{"formula": "CaAu3", "sg": "Pmmn", "xc": "r2SCAN meta-GGA", "3d-projected local density of states at the Fermi level per eV per calcium atom": 0.30, "5d-projected local density of states at the Fermi level per eV per gold atom": 0.072}
{"formula": "Tl3TmSc2Se6", "sg": "C2/m", "xc": "r2SCAN+rVV10", "effective mass of holes along c* [m₀]": 0.14, "a-axis hole effective mass [m₀]": 0.50, "hole effective mass along the b axis [m₀]": 0.51}
{"formula": "Nb2RuAu", "sg": "P4/mmm", "xc": "r2SCAN meta-GGA", "ΔEf [eV/atom]": -0.20}
{"formula": "Y2MnS4", "sg": "Cmc2_1", "xc": "r2SCAN shifted to the HSE06 gap", "long-wavelength limit of the optical refractive index n∞": 2.50, "optical permittivity ε_opt": 6.23, "refractive index at 589 nm": 2.65, "birefringence Δn at long wavelengths": 0.068, "optical birefringence at 589 nm": 0.085, "optical absorption edge at 1 μm⁻¹ (direct transitions only) [eV]": 2.63}
{"formula": "La4Se3S", "sg": "Cmmm", "xc": "r2SCAN+rVV10", "ε1 at 633 nm": -2.0, "optical dielectric constant (imaginary part, 633 nm)": 2.2}
{"formula": "RaSnS2", "sg": "P2_1/c", "xc": "r2SCAN+rVV10", "average Bader charge of Ra [e]": 1.52, "average Bader charge of Sn [e]": 0.89, "average Bader charge of S [e]": -1.21}
{"formula": "NbCu3", "sg": "Pmmn", "xc": "r2SCAN meta-GGA", "shear elastic modulus [GPa]": 59.9, "tensile modulus [GPa]": 162, "Poisson ratio": 0.35, "mass density [g/cm^3]": 8.98, "hydrostatic bulk modulus [GPa]": 180, "universal anisotropy": 1.5}
{"formula": "TlBa5I4", "sg": "I4/m", "xc": "r2SCAN+rVV10", "Tl–Ba nearest-neighbor distance [Å]": 3.36, "Ba–I nearest-neighbor distance [Å]": 3.51}
{"formula": "Cu5Zn2", "sg": "C2/c", "xc": "r2SCAN meta-GGA", "calculated energy band gap [eV]": 0.00}
{"formula": "CaRhP", "sg": "P2_1/c", "xc": "r2SCAN meta-GGA", "ΔEf [eV/atom]": -1.13}
{"formula": "KPtNpS3", "sg": "Cmcm", "xc": "r2SCAN meta-GGA", "5d-projected local density of states at the Fermi level per eV per platinum atom": 0.50, "6d-projected local density of states at the Fermi level per eV per neptunium atom": 0.050, "5f-projected local density of states at the Fermi level per eV per neptunium atom": 0.61, "3p-projected local density of states at the Fermi level per eV per sulfur atom": 0.20}
{"formula": "AuGaI4", "sg": "I-4", "xc": "r2SCAN+rVV10", "me* in the ab plane [m₀]": 0.55, "electron effective mass along c [m₀]": 1.1}